1. diamond cubic Si (Fd-3m), Pt on Si's site next to a vacancy of Si, in its lowest form at each charge: HSE06 ΔV_rel (q = -2, EF = EV) -41.3 Å3, ΔV_rel (q = -2, EF = EC) -35.7 Å3, formation energy shift per percent of tensile biaxial (001) strain, q = -2, at EF = EV 318 meV/%, strain derivative of the defect formation energy for uniaxial stress along [110] (tensile strain positive), charge state -2, EF at the VBM, minimum over defect orientations 72 meV/%, max. dE_f/dε over orientations (uniaxial stress ∥ [110], tensile ε > 0, q = -2, EF = E_VBM) 226 meV/%